Simulation summary

With r2SCAN meta-GGA, we obtain for neutral Va(Ca) in CaPd3O4 (Pm-3n) (32 atoms/cell) a mean outward relaxation of the nearest neighbours around the defect of 0.108 angstrom and a greatest distance moved by any host atom of 0.108 angstrom.